Computed values

- MoCp2H2/CH3OH thermal ALD process for Mo on Mo(321), doses: 10 Pa for 2 s then 100 Pa for 10 s, with 5 s purges: a mean-field microkinetic model on RPBE//rev-vdW-DF2 (worse than guessing on published processes) (remark: this model missed its lab check; every site acts as a step edge in the model; the precursor already loosens a ligand as it lands; the model has no sink for the precursor's carbon, so any that stays limits growth; no growth of Mo, with solid C favoured; that may be false, as this functional puts deposition too far uphill) net Mo growth per cycle at 200 °C 0.00 atoms/nm², net Mo growth per cycle at 300 °C 0.00 atoms/nm², net Mo growth per cycle at 400 °C 0.00 atoms/nm²